Simulation summary

crystal; symmetry; method; calculated band gap [eV]
K6Au4BrCl; I4/mmm; r2SCAN+D4; 0.61